Simulation summary

Formula, Case, Functional, Remark, Formation energy of the Al vacancy [eV], Formation energy of the Al self-interstitial [eV]
Al self-diffusion along the coincidence interface of Al(111) with N-terminated TiN(111), "matched at 13:12 surface cells, rotated by 16.1°, TiN strained by -1.7% and -1.7%", r2SCAN meta-GGA, this method missed its lab check; an idealized interface; the clean interface may be only metastable, 0.29, 2.04